Computed values

a single W adatom on Cu(111) with Ru in a quarter of its top layer
functional: GGA-PBEsol
remark: the adatom is metastable, as it's lower once it enters or rearranges the surface; the added element's arrangement is assumed
energy change on swapping places with a surface atom: -2.190 eV

Nb monomer on Pd(100)
functional: GGA-PBEsol
remark: the adatom is metastable, as it's lower once it enters or rearranges the surface
energy change on swapping places with a surface atom: -1.191 eV

a single W adatom on Mo(110) with Ag in a quarter of its top layer
functional: r²SCAN+rVV10
remark: the adatom is metastable, as it's lower once it enters or rearranges the surface; the added element's arrangement is assumed
energy change on swapping places with a surface atom: -2.412 eV

single W adatom on Ta(110) with Bi in a quarter of its top layer
functional: r²SCAN+rVV10
remark: a lower site may have been missed; the adatom is metastable, as it's lower once it enters or rearranges the surface; probably depends on the cell's size; the added element's arrangement is assumed
energy change on swapping places with a surface atom: -0.165 eV

W monomer on Zr(0001)
functional: GGA-PBEsol
remark: functionals disagree on its spin
energy change on swapping places with a surface atom: -1.653 eV

single Mo adatom on Al(111) with In in a quarter of its top layer
functional: r²SCAN+rVV10
remark: the adatom is metastable, as it's lower once it enters or rearranges the surface; functionals disagree on its spin; the added element's arrangement is assumed
energy change on swapping places with a surface atom: -2.783 eV

a single Ta adatom on Ru(10-10)
functional: GGA-PBEsol
energy change on swapping places with a surface atom: -0.018 eV

W monomer on Fe(100)
functional: RPBE
energy change on swapping places with a surface atom: -0.996 eV

a single Ni adatom on Ir(110)
functional: GGA-PBEsol
energy change on swapping places with a surface atom: 0.551 eV